DFT results

Mo(110), with half a layer of O in threefold hollows (2×1), C atom (bonded to 2 H and C, and to 3 Mo of the surface) of intact adsorbed C2H4, coverage 0.89 per nm² by PBEsol ΔSCF on r2SCAN+rVV10 geometries (remark: not checked against measurements; a bond of the surface opens) -> E_B(C 1s) + Φ(adsorbate-free surface) − E_B(C 1s, C bonded to 2 H and C in C2H4 gas) -1.62 eV
otherwise H-covered 4H-SiC(000-1) with bilayer steps, reaction H2(g) + Cl* → H* + HCl(g) (exchange with a surface group; the two bonds swap partners) at a surface Si atom at a step's edge, a neighbouring Si bears H, 2.62 nm² cell by ωB97M-V//r2SCAN+rVV10 with a CCSD(T) cluster correction (remark: not checked against measurements) -> activation energy from the adsorbed state 2.84 eV, relative energy of the transition state (zero = separated reactants) 2.79 eV, energy barrier of the reverse surface reaction, from adsorbed products 2.05 eV
tetragonal AlTi [P4/mmm], P bound to the Ti vacancy, P next to 7 Ti and 5 Al, one Al atom moved from its own site to a site of Ti, including the vacancy's formation, P taken from PH3 with release of H2, removed Ti referred to the pure element by RPBE on rescaled r2SCAN geometries (remark: not checked against measurements; run without spin, though r2SCAN would give the crystal moments) -> solution energy without ZPE correction -0.17 eV, ΔE_sol (with r2SCAN ZPE correction) -0.36 eV
low-density a-InGaZnO4 (ρ = 5.53 g/cm³), O atom (neighbours Zn at 2.00 Å (which has 4 O), Zn at 2.06 Å (5 O), Zn at 2.12 Å (4 O), In at 2.17 Å (6 O); 3.56 Å from the defect) at an O vacancy holding one H (charge 0; as H on metal; the missing O was bonded to 1 In, 1 Ga and 2 Zn; nearest metals Ga at 1.9 Å, Zn at 2.0 Å, In at 2.2 Å, Zn at 2.7 Å and Ga at 3.5 Å) by HSE06 on r2SCAN geometries (remark: a learned potential made the glass; it may ionize in a larger cell; this form is never the stable one in HSE06) -> s contribution to the local spin moment in the PAW sphere 0.011 electrons, p-orbital spin population in the atom's PAW sphere 0.046 electrons